First-principles data

A neutral Sb vacancy in NbFeSb [F-43m] (24-atom cell, from the pure elements) was studied in PBE (remark: doubtful: it includes the strain energy of another functional's geometry), where its energy of formation equals 5.18 eV.
A neutral vacancy on the nitrogen sublattice (next to 4 Mo and 2 W) in orthorhombic ordered W0.5Mo0.5N [Pmm2, #25] (32-site supercell, all Δμ = 0 relative to the elemental phases) was studied in PET-OMAD-S (machine-learned potential), where its energy of formation equals 0.85 eV.
Within LDA, a neutral Ge interstitial in GeBi4Te7 [P-3m1] (36-atom cell, from the pure elements) (remark: doubtful: it includes the strain energy of another functional's geometry) is found to have an energy of formation of 1.32 eV.
Within MACE-MPA-0 (machine-learned potential), a neutral vacancy on the carbon sublattice (next to 1 Mo and 3 Si) in hexagonal MoSiC2 [P63mc, #186] (32-site supercell, all Δμ = 0 relative to the elemental phases) is found to have an energy of formation of 1.65 eV.
Neutral antisite selenium on the sulfur sublattice in a sheet of HfSSe (36-site supercell, all Δμ = 0 relative to the elemental phases) was studied in PBE, where its energy of formation equals 0.35 eV.
Within MACE-MPA-0 (machine-learned potential), a neutral hydrogen interstitial defect in tetragonal Mg4SnSi3N8 [P-4, #81] (32-site supercell, all Δμ = 0 relative to the elemental phases) is found to have an energy of formation of 0.66 eV.
Within r2SCAN, a neutral oxygen interstitial defect in rhombohedral Al4Hf3C6 [R-3m, #166] (52-site supercell, all Δμ = 0 relative to the elemental phases) (remark: doubtful: it includes the strain energy of another functional's geometry) is found to have an energy of formation of -0.47 eV.
A neutral vacancy on the silicon sublattice in cubic CoNi3Si8 [Pm-3m, #221] (24-site supercell, all Δμ = 0 relative to the elemental phases) was studied in SevenNet-l3i5 (machine-learned potential), where its energy of formation equals 0.61 eV.
Within WC, a neutral vacancy on the gallium sublattice (site 1 of 2) in rhombohedral InGa2AlO6 [R3, #146] (40-site supercell, all Δμ = 0 relative to the elemental phases) (remark: doubtful: it includes the strain energy of another functional's geometry) is found to have an energy of formation of 8.93 eV.
A neutral vacancy on the tin sublattice (next to 6 Ca and 3 Cd) in trigonal CaCdSn [P31m, #157] (27-site supercell, all Δμ = 0 relative to the elemental phases) was studied in PBE (remark: doubtful: it includes the strain energy of another functional's geometry), where its energy of formation equals 1.14 eV.
Within PBE, a neutral Ti interstitial in TiSiO4 [I-4m2] (under -1.5% of biaxial strain in the (001) plane (on the ordered crystal's own axes), 24-atom cell, from the pure elements) is found to have an energy of formation of 2.98 eV.
A neutral vacancy on the selenium sublattice (site 2 of 3) in trigonal ordered HfSe1.5Te0.5 [P3m1, #156] (24-site supercell, all Δμ = 0 relative to the elemental phases) was studied in LDA (remark: doubtful: it includes the strain energy of another functional's geometry), where its energy of formation equals 4.20 eV.
A neutral H interstitial in AlF3 [Pm-3m] (32-atom cell, Al-rich) was studied in r²SCAN+D3(BJ), where its energy of formation equals 2.39 eV.
Within r2SCAN, a neutral Fe-on-Ni antisite in NiFe [R-3m] (32-atom cell, Ni-rich) (remark: doubtful: it includes the strain energy of another functional's geometry) is found to have an energy of formation of 0.02 eV.
The neutral selenium self-interstitial in trigonal ordered ZnSe0.5Te0.5 [P3m1, #156] ((0001) biaxial strain ε = +3%, 36-atom cell, relative to the pure elements) was studied in PBEsol, where its energy of formation equals 1.26 eV.
A neutral vacancy on the silicon sublattice in rhombohedral ZnSiO3 [R32, #155] (40-site supercell, all Δμ = 0 relative to the elemental phases) was studied in PBEsol, where its energy of formation equals 11.28 eV.
A neutral O vacancy (next to 2 Ta) in K2TaNbO6 [P4mm] (30-atom cell, from the pure elements) was studied in PBE, where its energy of formation equals 5.86 eV.
Within PBE+D3(BJ), neutral antisite sulfur on the selenium sublattice in trigonal ZrTiS2Se2 [P-3m1, #164] (24-site supercell, all Δμ = 0 relative to the elemental phases) is found to have an energy of formation of -0.39 eV.
A neutral Si vacancy (next to 4 Si) in SnSi3 [R-3m] (32-atom cell, Sn-rich) was studied in PET-OMat-S (machine-learned potential), where its energy of formation equals 3.23 eV.
Within LDA, a neutral As vacancy (next to 6 Ag and 3 Na) in Na3Sc3Ag6As4P2 [P321] (36-atom cell, from the pure elements) (remark: doubtful: it includes the strain energy of another functional's geometry) is found to have an energy of formation of 1.63 eV.
Within r2SCAN, a neutral vacancy on the silicon sublattice (14-fold site) in orthorhombic ordered Hf0.5Ti0.5Si2 [F222, #22] (36-site supercell, all Δμ = 0 relative to the elemental phases) is found to have an energy of formation of 2.15 eV.
Neutral antisite iridium on the nickel sublattice (site 3 of 3) in monoclinic Ti4IrNi3Si4 [Pm, #6] (24-site supercell, all Δμ = 0 relative to the elemental phases) was studied in AM05 (remark: doubtful: it includes the strain energy of another functional's geometry), where its energy of formation equals -0.31 eV.
Neutral antisite gallium on the aluminum sublattice in rhombohedral ordered Ga0.5Al0.5P [R3m, #160] (28-site supercell, all Δμ = 0 relative to the elemental phases) was studied in PBE, where its energy of formation equals 0.13 eV.
Within r2SCAN, a neutral vacancy on the gallium sublattice in CsGaS2-mC16 (32-site supercell, all Δμ = 0 relative to the elemental phases) is found to have an energy of formation of 4.58 eV.